{"compound": "orthorhombic silver thiogallate", "system": "Mg incorporated on the Ga sublattice (Mg(Ga)), under the most favorable growth conditions for the defect", "method": "r²SCAN with HSE06 band edges", "energy of defect formation with the Fermi level at the gap centre [eV]": 0.20}
{"compound": "AgInMo₂O₈ (silver indium molybdate)", "space_group": "P3̄m1", "system": "(101̄1) face, outermost layer a half layer of Ag, subsurface O, from the bulk band edges", "method": "HSE06", "IP [eV]": 8.37}
{"compound": "magnesium mercury cadmium selenide (Mg₂HgCdSe₄)", "space_group": "I4̄2m", "system": "Cr incorporated on the Mg sublattice (Cr(Mg))", "method": "r²SCAN+rVV10 with HSE06 band edges", "charge-state transition level (1+/2+) referenced to the VBM [eV]": 0.29, "charge-state transition level (1+/2+) under the CBM [eV]": 1.69, "charge-state transition level (0/1+) referenced to the VBM [eV]": 0.98, "charge-state transition level (0/1+) under the CBM [eV]": 1.00}
{"compound": "calcium zinc phosphide (CaZn₂P₂)", "space_group": "P3̄m1", "system": "(101̄2) face, outermost layer P, subsurface Zn", "method": "r2SCAN", "surface energy [J m⁻²]": 0.76}
{"compound": "CdBe2Se3", "space_group": "Fdd2", "system": "interstitial Be", "method": "HSE06", "remark": "further charges may be stable", "charge-state transition level (0/2+) referenced to the VBM [eV]": 2.44, "charge-state transition level (0/2+) under the CBM [eV]": 0.90, "charge-state transition level (1-/0) referenced to the VBM [eV]": 2.67, "charge-state transition level (1-/0) under the CBM [eV]": 0.67, "charge-state transition level (2-/1-) referenced to the VBM [eV]": 2.68, "charge-state transition level (2-/1-) under the CBM [eV]": 0.66}
{"compound": "calcium arsenide (Ca₄As₃)", "space_group": "Pbam", "system": "Te incorporated on the As sublattice (Te(As)), 4g (0.14, 0.86, 0)", "method": "r²SCAN+rVV10 with HSE06 band edges", "remark": "further charges may be stable", "zero-phonon transition energy for hole capture by the q = 0 defect [eV]": 0.86, "lattice relaxation energy for hole capture by the 0 charge state [eV]": 0.52, "mean phonon energy E_ph for capture of a hole by the 0 charge state [meV]": 22, "lower bound on the HR factor for hole capture at charge 0": 23.4, "crossing-point barrier for nonradiative multiphonon hole capture by the center in charge state 0 [eV]": 0.05}
{"compound": "β-gallium(III) oxide", "system": "As interstitial (Asᵢ)", "method": "r²SCAN with HSE06 band edges", "remark": "further charges may be stable", "charge-state transition level (3+/5+) referenced to the VBM [eV]": 1.85, "charge-state transition level (3+/5+) under the CBM [eV]": 2.32, "charge-state transition level (1+/3+) referenced to the VBM [eV]": 2.79, "charge-state transition level (1+/3+) under the CBM [eV]": 1.39}
{"compound": "(001) rutile palladium dioxide surface", "system": "outermost layer a half layer of PdO₂, subsurface PdO₂", "method": "r2SCAN", "electron work function [eV]": 5.93}
{"compound": "(201̄) Ce₃Si₂S₈Br surface", "space_group": "C2/c", "system": "outermost layer S, subsurface S, S and S", "method": "r2SCAN", "surface energy [J m⁻²]": 0.38}
{"compound": "barium strontium fluoride (Ba₃SrF₈)", "space_group": "I4/mmm", "system": "(110) face, outermost layer Ba₂F₄, subsurface BaSrF₄, from the bulk band edges", "method": "r2SCAN", "IP [eV]": 6.97}
{"compound": "CdCON2H4Cl2", "space_group": "P-1", "system": "N vacancy, site 2i at 0.23 0.84 0.42", "method": "r²SCAN+rVV10 with HSE06 band edges", "remark": "further charges may be stable", "spectral width of the emission at T = 300 K (h⁺ capture, initial q = 0) [eV]": 0.71}
{"compound": "β-silver metavanadate", "space_group": "Cm", "system": "H interstitial (Hᵢ)", "method": "DD-RSH-CAM", "charge-state transition level (0/1+) referenced to the VBM [eV]": 1.14, "charge-state transition level (0/1+) under the CBM [eV]": 2.61}
{"compound": "luberoite (Pt₅Se₄)", "system": "dilute Au impurity", "method": "r2SCAN", "remark": "it replaces Pt; with a chemical potential of -0.21 eV for the replaced atom", "dissolution energy from the elemental solute [eV]": 0.53}
{"compound": "ScCu₅Zn₂ intermetallic", "space_group": "P4/mmm", "method": "r2SCAN", "average volume per atom [Å3/atom]": 13.3}
{"compound": "AgNO₃ (silver nitrate)", "space_group": "R3c", "system": "(112̄0) face, outermost layer O, subsurface O and O", "method": "r2SCAN", "mean of the two principal surface stresses (tension positive) [N/m]": 0.2}
{"compound": "cesium sodium titanium oxide (CsNaTiO₃)", "space_group": "Cmcm", "system": "F incorporated on the O sublattice (F(O)), 8e site, x = 0.29, y = 0, z = 0, in the growth limit that most favours the defect", "method": "r²SCAN with HSE06 band edges", "energy of defect formation with the Fermi level at the gap centre [eV]": -0.53}
{"compound": "strontium zinc fluoride (SrZn₂F₆)", "space_group": "P3̄1m", "system": "(112̄0) face, outermost layer 2 F, subsurface F", "method": "r2SCAN", "surface energy [J m⁻²]": 0.63}
{"compound": "PdAu₄In₂ intermetallic", "space_group": "Cmmm", "system": "(010) face, outermost layer a half layer of PdIn₂, subsurface 4 Au", "method": "r2SCAN", "electron work function [eV]": 4.39}
{"compound": "TaTe₄ (tantalum tetratelluride)", "space_group": "P4/ncc", "system": "(110) face, outermost layer 2 Te, subsurface Te", "method": "r²SCAN+rVV10", "perpendicular relaxation of the outermost tellurium atoms away from the slab's central plane [Å]": 0.01}
{"compound": "CuEuOSe", "space_group": "P4/nmm", "method": "r2SCAN", "net spin moment [μ_B/atom]": 1.54}
{"compound": "cesium chromium bromide (Cs₃Cr₂Br₉)", "space_group": "P6₃/mmc", "system": "(101̄1) face, outermost layer Br, subsurface Cs, from the bulk band edges", "method": "HSE06", "EA [eV]": 3.65}
{"compound": "Sr2ScGaTe5", "space_group": "Cmc21", "system": "(010) surface, ending in ScTe over Te", "method": "r²SCAN+rVV10", "surface energy [J m⁻²]": 0.50}
{"compound": "Ti₂Cu₃ intermetallic", "space_group": "I4/mmm", "system": "(101) face, outermost layer a half layer of Cu, subsurface Cu and Ti", "method": "r2SCAN", "surface energy [J m⁻²]": 2.17}
{"compound": "barium bismuth oxide (BaBi₂O₆)", "space_group": "Fddd", "system": "(111) face, outermost layer O, subsurface O, Ba and O, from the bulk band edges", "method": "r2SCAN", "IP [eV]": 6.94}